We ran r2SCAN on Ca2Au3Bi in No. 25 and found that its mean Bader charge (Ca) is 1.45 e, its mean Bader charge (Au) is -0.83 e and its mean Bader charge (Bi) is -0.40 e.